formula & symmetry & theory & D(E$_F$) with spin-orbit interaction [per eV per atom] \\
\hline
HfRhCuSn & F$\bar{4}$3m & r2SCAN & 0.24 \\
LaAu$_2$AlSn & P4/nmm & r2SCAN & 0.36 \\